Computed values

Task: estimate the r2SCAN result for rhodium palladium indium boride (Rh2PdInB) (space group P4/mmm).
Answer: plasma energy 2.05 eV, rms Fermi velocity ⟨v_F²⟩^(1/2) 4.89 ×10⁵ m/s, product of resistivity and mean free path 58.8 ×10⁻¹⁶ Ω m², lowest free-carrier plasma energy 2.01 eV, maximum plasma energy ħω_p 2.06 eV and resistivity scaling figure of merit ρλ for the best axis 57.8 ×10⁻¹⁶ Ω m²

Task: estimate the r2SCAN result for Ti5TaCo6 (space group Cmmm).
Answer: plasma energy 3.89 eV, rms Fermi velocity ⟨v_F²⟩^(1/2) 3.39 ×10⁵ m/s, product of resistivity and mean free path 11.9 ×10⁻¹⁶ Ω m², lowest free-carrier plasma energy 3.85 eV, maximum plasma energy ħω_p 3.96 eV and resistivity scaling figure of merit ρλ for the best axis 11.8 ×10⁻¹⁶ Ω m²

Q: What does r2SCAN give for Zr2CBi (space group P6_3/mmc)?
A: The plasma energy is 5.42 eV, the rms Fermi velocity ⟨v_F²⟩^(1/2) is 6.84 ×10⁵ m/s, the product of resistivity and mean free path is 11.7 ×10⁻¹⁶ Ω m², the lowest free-carrier plasma energy is 3.27 eV, the maximum plasma energy ħω_p is 6.22 eV and the resistivity scaling figure of merit ρλ for the best axis is 8.80 ×10⁻¹⁶ Ω m².

Q: What does r2SCAN give for the Zr-Fe-Al compound Zr4FeAl (space group P4/mcc)?
A: The plasma energy is 2.06 eV, the rms Fermi velocity ⟨v_F²⟩^(1/2) is 1.84 ×10⁵ m/s, the product of resistivity and mean free path is 24.2 ×10⁻¹⁶ Ω m², the lowest free-carrier plasma energy is 1.67 eV, the maximum plasma energy ħω_p is 2.66 eV and the resistivity scaling figure of merit ρλ for the best axis is 15.4 ×10⁻¹⁶ Ω m².

Task: estimate the r2SCAN result for NiTa4S8 (space group P63/mmc).
Answer: plasma energy 1.33 eV, rms Fermi velocity ⟨v_F²⟩^(1/2) 2.11 ×10⁵ m/s, product of resistivity and mean free path 61.8 ×10⁻¹⁶ Ω m², lowest free-carrier plasma energy 0.81 eV, maximum plasma energy ħω_p 1.53 eV and resistivity scaling figure of merit ρλ for the best axis 47.7 ×10⁻¹⁶ Ω m²

Q: What does r2SCAN give for the La-Rh-Cu-Au compound La2RhCuAu (space group P2_1/m)?
A: The plasma energy is 2.92 eV, the rms Fermi velocity ⟨v_F²⟩^(1/2) is 3.30 ×10⁵ m/s, the product of resistivity and mean free path is 20.4 ×10⁻¹⁶ Ω m², the lowest free-carrier plasma energy is 2.76 eV, the maximum plasma energy ħω_p is 3.12 eV and the resistivity scaling figure of merit ρλ for the best axis is 18.1 ×10⁻¹⁶ Ω m².

Q: What does r2SCAN give for Co5B2P (space group I4/mcm)?
A: The plasma energy is 3.05 eV, the rms Fermi velocity ⟨v_F²⟩^(1/2) is 2.69 ×10⁵ m/s, the product of resistivity and mean free path is 19.6 ×10⁻¹⁶ Ω m², the lowest free-carrier plasma energy is 2.82 eV, the maximum plasma energy ħω_p is 3.16 eV and the resistivity scaling figure of merit ρλ for the best axis is 18.5 ×10⁻¹⁶ Ω m².

Task: estimate the r2SCAN result for calcium palladium germanide (Ca3Pd4Ge2) (space group C2/m).
Answer: plasma energy 4.00 eV, rms Fermi velocity ⟨v_F²⟩^(1/2) 5.91 ×10⁵ m/s, product of resistivity and mean free path 20.2 ×10⁻¹⁶ Ω m², lowest free-carrier plasma energy 1.46 eV, maximum plasma energy ħω_p 5.96 eV and resistivity scaling figure of merit ρλ for the best axis 10.4 ×10⁻¹⁶ Ω m²

Task: estimate the r2SCAN result for Au5AlSn2 (space group C2/m).
Answer: plasma energy 6.33 eV, rms Fermi velocity ⟨v_F²⟩^(1/2) 9.81 ×10⁵ m/s, product of resistivity and mean free path 12.8 ×10⁻¹⁶ Ω m², lowest free-carrier plasma energy 5.71 eV, maximum plasma energy ħω_p 7.36 eV and resistivity scaling figure of merit ρλ for the best axis 9.47 ×10⁻¹⁶ Ω m²

Task: estimate the r2SCAN result for the Ta-Ni-Rh compound Ta2Ni2Rh (space group P4/mbm).
Answer: plasma energy 3.35 eV, rms Fermi velocity ⟨v_F²⟩^(1/2) 4.25 ×10⁵ m/s, product of resistivity and mean free path 18.9 ×10⁻¹⁶ Ω m², lowest free-carrier plasma energy 2.51 eV, maximum plasma energy ħω_p 4.60 eV and resistivity scaling figure of merit ρλ for the best axis 10.1 ×10⁻¹⁶ Ω m²

Q: What does r2SCAN give for NpBe2Si2 (space group P4/nmm)?
A: The plasma energy is 4.16 eV, the rms Fermi velocity ⟨v_F²⟩^(1/2) is 5.34 ×10⁵ m/s, the product of resistivity and mean free path is 17.3 ×10⁻¹⁶ Ω m², the lowest free-carrier plasma energy is 2.49 eV, the maximum plasma energy ħω_p is 4.78 eV and the resistivity scaling figure of merit ρλ for the best axis is 13.5 ×10⁻¹⁶ Ω m².

Task: estimate the r2SCAN result for the La-Mg-Pd compound La3Mg2Pd4 (space group C2/m).
Answer: plasma energy 3.09 eV, rms Fermi velocity ⟨v_F²⟩^(1/2) 3.73 ×10⁵ m/s, product of resistivity and mean free path 21.1 ×10⁻¹⁶ Ω m², lowest free-carrier plasma energy 2.84 eV, maximum plasma energy ħω_p 3.36 eV and resistivity scaling figure of merit ρλ for the best axis 17.5 ×10⁻¹⁶ Ω m²

Task: estimate the r2SCAN result for titanium cobalt nitride (Ti6Co2N) (space group P2_1/c).
Answer: plasma energy 1.51 eV, rms Fermi velocity ⟨v_F²⟩^(1/2) 1.25 ×10⁵ m/s, product of resistivity and mean free path 28.9 ×10⁻¹⁶ Ω m², lowest free-carrier plasma energy 1.35 eV, maximum plasma energy ħω_p 1.61 eV and resistivity scaling figure of merit ρλ for the best axis 24.8 ×10⁻¹⁶ Ω m²

Q: What does r2SCAN give for the Pd-Au compound Pd3Au (space group Pmmn)?
A: The plasma energy is 3.82 eV, the rms Fermi velocity ⟨v_F²⟩^(1/2) is 2.82 ×10⁵ m/s, the product of resistivity and mean free path is 12.3 ×10⁻¹⁶ Ω m², the lowest free-carrier plasma energy is 3.38 eV, the maximum plasma energy ħω_p is 4.48 eV and the resistivity scaling figure of merit ρλ for the best axis is 10.0 ×10⁻¹⁶ Ω m².

Task: estimate the r2SCAN result for the Th-Ni-Al compound ThNiAl (space group P-62m).
Answer: plasma energy 2.67 eV, rms Fermi velocity ⟨v_F²⟩^(1/2) 3.61 ×10⁵ m/s, product of resistivity and mean free path 28.4 ×10⁻¹⁶ Ω m², lowest free-carrier plasma energy 2.18 eV, maximum plasma energy ħω_p 3.44 eV and resistivity scaling figure of merit ρλ for the best axis 16.0 ×10⁻¹⁶ Ω m²

Task: estimate the r2SCAN+rVV10 result for NbWSeS3 (space group Pm).
Answer: plasma energy 2.09 eV, rms Fermi velocity ⟨v_F²⟩^(1/2) 2.95 ×10⁵ m/s, product of resistivity and mean free path 34.1 ×10⁻¹⁶ Ω m², lowest free-carrier plasma energy 0.40 eV, maximum plasma energy ħω_p 3.01 eV and resistivity scaling figure of merit ρλ for the best axis 16.8 ×10⁻¹⁶ Ω m²